Compound, Space group, Theory, Result
In7AlN4P4, P3m1, GGA-PBEsol, "C44 30.30 GPa; polycrystalline Poisson's ratio ν (Hill average) 0.350; estimated Vickers hardness (empirical correlation) 4.472 GPa; speed of sound (longitudinal, polycrystalline) 4.865 km s⁻¹; shear sound speed (polycrystalline) 2.339 km s⁻¹; Debye temperature (elastic) 291.5 K"
rhombohedral Li4AgI5 (lithium silver iodide), "R3m, rhombohedral", PET-OMat-S (machine-learned potential), "C44 4.15 GPa; polycrystalline Poisson's ratio ν (Hill average) 0.370; speed of sound (longitudinal, polycrystalline) 2.443 km s⁻¹; shear sound speed (polycrystalline) 1.108 km s⁻¹; Debye temperature (elastic) 114.8 K"
tetragonal Fe8In intermetallic, "I4/mmm, tetragonal", PET-OMat-S (machine-learned potential), "C44 93.88 GPa; polycrystalline Poisson's ratio ν (Hill average) 0.277; speed of sound (longitudinal, polycrystalline) 5.070 km s⁻¹; shear sound speed (polycrystalline) 2.816 km s⁻¹; Debye temperature (elastic) 401.9 K"
rhombohedral CaNiLiGa intermetallic, "R3m, rhombohedral", PET-OMat-S (machine-learned potential), "C44 17.96 GPa; polycrystalline Poisson's ratio ν (Hill average) 0.305; speed of sound (longitudinal, polycrystalline) 4.233 km s⁻¹; shear sound speed (polycrystalline) 2.244 km s⁻¹; Debye temperature (elastic) 279.7 K"
tetragonal Ca3Ag2Ga intermetallic, "P4/mmm, tetragonal", MACE-MPA-0 (machine-learned potential), "C44 24.17 GPa; polycrystalline Poisson's ratio ν (Hill average) 0.243; speed of sound (longitudinal, polycrystalline) 3.725 km s⁻¹; shear sound speed (polycrystalline) 2.172 km s⁻¹; Debye temperature (elastic) 243.8 K"
trigonal SrCa2O3 (strontium calcium oxide), "P-3m1, trigonal", PET-OMat-S+D3(BJ) (machine-learned potential), "C44 74.85 GPa; polycrystalline Poisson's ratio ν (Hill average) 0.220; speed of sound (longitudinal, polycrystalline) 6.957 km s⁻¹; shear sound speed (polycrystalline) 4.168 km s⁻¹; Debye temperature (elastic) 558.6 K"
trigonal Sn3Ge8Si, "P3m1, trigonal", LDA, "C44 29.55 GPa; polycrystalline Poisson's ratio ν (Hill average) 0.278; estimated Vickers hardness (empirical correlation) 4.975 GPa; speed of sound (longitudinal, polycrystalline) 4.486 km s⁻¹; shear sound speed (polycrystalline) 2.486 km s⁻¹; Debye temperature (elastic) 281.8 K"
rhombohedral SrNiCuZn intermetallic, "R3m, rhombohedral", PET-OMat-S (machine-learned potential), "C44 12.42 GPa; polycrystalline Poisson's ratio ν (Hill average) 0.308; speed of sound (longitudinal, polycrystalline) 3.916 km s⁻¹; shear sound speed (polycrystalline) 2.061 km s⁻¹; Debye temperature (elastic) 251.2 K"